Simulation summary

Within PET-OMAD-S (machine-learned potential), Rb2AgPS4 in P-1 is found to have a volume of 26.6 Å³ per atom. Within MACE-MPA-0 (machine-learned potential), the (0001) RuIr2Si2 surface in P-3m1 (10.2 Å slab) is found to have a surface energy of 2.17 J/m². Within DFT-PBEsol, a thin film exposing the (010) face of AgAuCuSn (approximately 9 Å thick, indexed in the ordered unit cell, with In on the outermost Ag sites) is found to have a mean distance to the nearest neighbour of 2.731 Å, a height between the outermost atoms of 7.974 Å and a distance from a replaced site to the nearest atom of the rest of the film of 2.780 Å. Within DFT-HSE06, a neutral S vacancy (next to 1 Cd and 3 Zn) in CdZn2S2Te in P3m1 (24-atom cell, from the pure elements) (remark: doubtful: it includes the strain energy of another functional's geometry) is found to have a defect formation energy of 3.28 eV. A neutral missing Cd atom (site 2 of 4) in Cd4Se3Te in Pm (32-site supercell) was studied in DFT-r2SCAN, where its computed widest gap near the Fermi level equals 1.183 eV and its computed gap between filled and empty levels equals 0.000 eV. Within N12-SX, Ag3NbSe3Te in R3m is found to have a computed band gap of 2.06 eV. Within PET-OMAD-S (machine-learned potential), the (100) surface of CaAu2GaGe in P4/nmm (8.6 Å film) is found to have a surface energy of 0.83 J/m². Within DFT-r2SCAN, a substitutional Hg impurity at the Au site in LaAuGa2Al4 in P4/mmm (12.5% Hg substitution) is found to have a lattice constant a of 4.405 Å, a lattice constant c of 8.074 Å, a mean distance from the doped site to its 8 nearest neighbours of 2.696 Å and a change in volume per atom of 1.022 %.